First-principles data

Au [No. 225], hop of a single Si impurity into an adjacent Au vacancy, jump vector (0, 0.5, 0.5) in fractional coordinates, jump length 2.92 Å by LAK + a wind-force scattering model (remark: the same calculation in r2SCAN missed its lab check; another atom leaves its site on the way) => electron-wind coefficient K = Z*_wind ρ for current along the jump (negative for a push along the electron flow) -348 μΩ cm